With LDA, we obtain for orthorhombic Ge₂N₂O (space group No. 36) (under biaxial strain of -3.6% in the (100) plane) an electron effective mass m* of 0.33 mₑ.
With PBE, we obtain for monoclinic AlGaIn₂Se₆ (space group No. 8) an electron effective mass m* of 0.15 mₑ.
Calculations on tetragonal Sn₂GeSiO₈ (space group No. 82) with PBE yield an electron effective mass m* of 0.16 mₑ.
With PBEsol, we obtain for orthorhombic CdN₂ (space group No. 33) an electron effective mass m* of 1.18 mₑ.